Computed values

| crystal | symmetry | system | method | remark | substitutional energy [eV] |
|---|---|---|---|---|---|
| GaAl4P4As | I-4, #82 | tellurium substitutional on phosphorus (Te(P)), 1 out of 16 | BLYP | doubtful: it includes the strain energy of another functional's geometry | 1.98 |
| Ti7CuAl6 | P2/m, #10 | zirconium substitutional on titanium (Zr(Ti)) (site 2 of 4), 1 out of 14 | LDA | doubtful: it includes the strain energy of another functional's geometry | 0.13 |
| full-Heusler MnCo2Si | - | tungsten substitutional on manganese (W(Mn)), 1 out of 8 | PBEsol | - | 1.48 |
| CaYIr4 | F-43m | Sr substituting for Y, 1 in 4 | r2SCAN | - | 1.69 |
| SrInAlGe2 | P3m1, #156 | tin substitutional on aluminum (Sn(Al)), 1 out of 9 | rev-vdW-DF2 | doubtful: it includes the strain energy of another functional's geometry | 0.51 |
| Mn2ZnGa | P4/mmm | Sn substituting for Ga, 1 in 8 | r2SCAN | - | 0.69 |
| Ir2Cu3Al5 | C2/m, #12 | palladium substitutional on copper (Pd(Cu)) (10-fold site), 1 out of 12 | PBEsol | - | -0.93 |
| RuAsSe | P21, #4 | germanium substitutional on arsenic (Ge(As)) (site 1 of 2), 1 out of 12 | SevenNet-0+D3(BJ) (machine-learned potential) | - | 0.29 |
| RuCd2C6N6 | P-31m, #162 | phosphorus substitutional on nitrogen (P(N)), 1 out of 18 | PBEsol | doubtful: the cell isn't fully relaxed | 2.59 |
| Nb2Co8NiAl | P3m1, #156 | gold substitutional on cobalt (Au(Co)) (site 4 of 4), 1 out of 24 | PET-OMat-S (machine-learned potential) | - | 0.88 |
| Ga4N2PAs | Pm, #6 | zinc substitutional on gallium (Zn(Ga)) (site 1 of 4), 1 out of 16 | r2SCAN | - | 0.43 |
| AgAl7 | Fm-3m | Li substituting for Ag, 1 in 4 | rVV10 | - | -0.41 |
| Ag5ZnSb | P4/mmm | Ni substituting for Zn, 1 in 4 | HSE06 | - | 1.20 |
| In2Al2As3Sb | P3m1 | Bi substituting for Sb, 1 in 4 | r2SCAN | - | 0.61 |
| Zr3Au2Al | Fd-3m, #227 | lithium substitutional on gold (Li(Au)), 1 out of 8 | PET-OMat-S (machine-learned potential) | - | 0.97 |
| MgLa2GeO6 | R-3 | Hf substituting for La, 1 in 8 | r2SCAN | - | 4.24 |